Computed values

Formula  Case  Method  Remark  Result
amorphous InGaZnO4  O atom (bonded to 1 Ga and 2 Zn; to 2 Ga and 2 Zn without the defect; 2.67 Å from the defect) at an O vacancy (charge +2; the missing O was bonded to 1 In, 2 Ga and 1 Zn; nearest metals In at 2.3 Å, Zn at 2.3 Å, Ga at 2.4 Å, Ga at 2.7 Å and Ga at 2.9 Å)  r2SCAN  such values missed their lab check; a learned potential made the glass; includes a lasting rearrangement of the glass  C_Q(¹⁷O) -3.02 MHz; asymmetry parameter of the nuclear quadrupole interaction 0.35
amorphous In-Ga-Zn oxide (In:Ga:Zn = 1:3:6)  O atom (bonded to 2 In, 1 Ga and 1 Zn at 1.87 to 2.27 Å), defect-free, quenched sample 1  r2SCAN with semicore states  such values missed their lab check; a learned potential made the glass  C_Q(¹⁷O) 5.40 MHz
amorphous In-Ga-Zn oxide (In:Ga:Zn = 2:1:1)  O atom (bonded to 3 In and 1 Zn at 2.01 to 2.13 Å), defect-free, quenched sample 2  LAK on r2SCAN geometries  such values missed their lab check; a learned potential made the glass  C_Q(¹⁷O) -1.36 MHz
amorphous In-Ga oxide (In:Ga = 1:2)  O atom (bonded to 3 In and 1 Ga; 2.87 Å from the defect) at interstitial H (charge -1; as H on metal; nearest metals In at 1.8 Å, Ga at 1.9 Å, Ga at 3.2 Å, In at 3.3 Å and Ga at 3.7 Å)  r2SCAN  such values missed their lab check; a learned potential made the glass; usually not the lowest form at this charge  C_Q(¹⁷O) -2.70 MHz; asymmetry parameter of the nuclear quadrupole interaction 0.68